formula	case	functional	remark	log10 of the uptake rate ratio of W(110) to HfO2 at 250 °C	log10 of the uptake rate ratio of W(110) to HfO2 at 400 °C	log10 of the uptake rate ratio of W(110) to HfO2 at 550 °C
clean W(110) surface versus an a-HfO2 surface with 6.7 OH groups per nm²	initial uptake of MoO2Cl2 after the inhibitor 3-hexyne (100 Pa; a layer with a one-molecule gap in each cell wherever it stays), partial pressure of the precursor: 10 Pa	transition-state theory on r²SCAN+rVV10 (no better than guessing on published processes)	this method missed its lab check on sticking probabilities; first steps on ideal surfaces, not a film's selectivity; one patch of a glass that a learned potential made; this approach missed its lab check on selectivity; uptake on W(110) may be too high	0.0	0.0	0.0